Simulation summary

We ran HSE06 on r²SCAN geometries on a Ga atom (bonded to 4 O; 3.72 Å from the defect) at interstitial H (charge +1; as a hydroxyl; nearest metals Ga at 2.4 Å, Ga at 2.6 Å, Ga at 2.7 Å, In at 2.8 Å and In at 2.9 Å) in amorphous In-Ga-O with In:Ga = 1:5 (remark: such values missed their lab check; a learned potential made the glass) and found that its ⁷¹Ga C_Q is 33.7 MHz.

We ran HSE06 on r²SCAN geometries on a Ga atom (bonded to 4 O at 1.84 to 1.93 Å) in amorphous indium gallium zinc oxide with an atomic ratio of In:Ga:Zn = 1:4:1 (pristine, quenched model 4) (remark: such values missed their lab check; a learned potential made the glass; the sign means little, as η is near 1) and found that its ⁷¹Ga C_Q is -17.0 MHz.